Rb3Mg2Cl7 (space group No. 139)
functional: r2SCAN+rVV10
cell volume per atom: 26.6 Å³ per atom

(011) titanium diphosphide surface (space group No. 62)
functional: r2SCAN meta-GGA
surface energy σ: 1.20 J m-2

MgCd15Zn16Se32 (space group No. 119)
functional: HSEsol
net magnetization: 0.00 μB/atom

(100) Ca3Al2Ge3 surface (space group No. 62)
functional: r2SCAN meta-GGA
non-dissociative CH4 adsorption energy with the r2SCAN functional: -0.18 eV